Simulation summary

crystal & case & theory & remark & result \\
\hline
polycrystalline hcp Ru interconnect line with no liner & AR = 2 (depth/width), T = 295 K, fully diffuse walls (p = 0), grain size equal to line width & r2SCAN + a Boltzmann-Landauer line model & not checked against measurements; some of the line model's inputs missed their lab checks; the functionals differ widely on the bulk resistivity & resistivity from phonon scattering 6.45 μΩ cm; resistivity added by wall scattering (10 nm wide trench) 3.63 μΩ cm; resistivity added by wall scattering (20 nm wide trench) 1.77 μΩ cm \\
a polycrystalline fcc Ir interconnect line with no liner & trench twice as deep as wide, 295 K, diffuse walls, grains as long as the conductor is wide & r2SCAN + a Boltzmann-Landauer line model & not checked against measurements; some of the line model's inputs missed their lab checks; the functionals differ widely on the bulk resistivity & resistivity from phonon scattering 4.66 μΩ cm; resistivity added by wall scattering (10 nm wide trench) 2.63 μΩ cm; resistivity added by wall scattering (20 nm wide trench) 1.25 μΩ cm; resistivity added by grain-boundary scattering (10 nm wide trench) 6.11 μΩ cm; resistivity added by grain-boundary scattering (20 nm wide trench) 3.05 μΩ cm \\